Computed values

Task: estimate the TASK on r2SCAN geometries result for rutile GeO$_2$ (P42/mnm) with Si/(Si+Ge) = 6.25% (2.2×10²¹ cm⁻³) (periodic charge-neutral doping, pristine r2SCAN lattice constants, SOC not included) (remark: not checked against measurements).
Answer: electron–dopant scattering potential (rms matrix element × cell volume) for states 0.90 Å⁻¹ apart and 1.89 eV from the band edge 41 eV Å³

Task: estimate the LAK on r2SCAN geometries result for cubic SrTiO$_3$:W (Pm-3m) with W_Ti on 3.7% of Ti sites, 6.2×10²⁰ cm⁻³ (periodic charge-neutral doping, pristine r2SCAN lattice constants, SOC not included) (remark: not checked against measurements).
Answer: electron–dopant scattering potential (rms matrix element × cell volume) for states 0.54 Å⁻¹ apart and 0.04 eV from the band edge 100 eV Å³